When a shorted capacitor of wurtzite GaN (0001) between O-ended IrO2(101) electrodes (8 cation planes thick, rutile IrO2 strained to fit the film, single domain, at the interface that the polarization points away from) is calculated with r²SCAN+rVV10 (remark: not checked against measurements; the electrode is strained by up to 5.6%; an interface reacted), the 2D density of N(film)···O(electrode) close contacts is 1.4 per nm², the minimum distance between N in the film and O in the electrode is 1.45 Å, the avg. contact length, film N to electrode O is 1.45 Å, the 2D density of N(film)···Ir(electrode) close contacts is 8.6 per nm², the minimum distance between N in the film and Ir in the electrode is 1.90 Å and the avg. contact length, film N to electrode Ir is 2.09 Å.